Simulation summary

ωB97X-D3(BJ) run on HfI₄ + CH₃SH → Hf(CH₃S)I₃ + HI (gas-phase protonolysis) finished: Hf-S distance (new bond in the first product) = 2.36 Å, Hf-S Mayer bond order (new bond in the first product) = 1.24, Hirshfeld charge on the Hf in the first product = 0.41 e, H-I distance (new bond in the second product) = 1.61 Å, H-I Mayer bond order (new bond in the second product) = 0.99
r²SCAN run on molybdenum phosphide (MoP) (space group P6̄m2), vacancy-assisted Mn migration, substitutional on the P site, paired with a P vacancy, chemical potentials limited by the elemental phases or spontaneous vacancy formation, competing compounds neglected (remark: this method missed its lab check; an upper bound; diffusion in real samples may be far faster) finished: activation energy of diffusion with equilibrium vacancies (Mo-rich) = 3.62 eV, activation energy of diffusion with equilibrium vacancies (P-rich) = 5.04 eV
PBEsol on r2SCAN geometries run on Sb on Ta's site in amorphous Ni50Ta50, mean over sites (remark: not checked against measurements; a learned potential made the glass; only 2 sites gave a value; sites were chosen for an easy hop of the host's atom) finished: binding energy to a neighbouring Ta vacancy (positive if they attract) = 0.62 eV, barrier to hop into a neighbouring Ta vacancy = 0.38 eV
PBEsol ΔSCF on r2SCAN+rVV10 geometries run on H-terminated Si(100)-(2×1) (one H per dimer atom), Cl atom (in Cl4HMo; bonded to Mo; 5.1 Å above the adsorbate-free surface's top heavy atom) of reacted MoOCl4 (split into Cl4Mo (on H) and O (on Si)), 0.85 nm⁻² coverage (remark: its lab check passed, but had no case like this; other products may be lower; less sure, as electrons probably drifted into a level that the hole pulls down) finished: core-level Cl 2p3/2 binding energy (from the vacuum level of the adsorbate-free surface, calibrated to one measured line) = 203.26 eV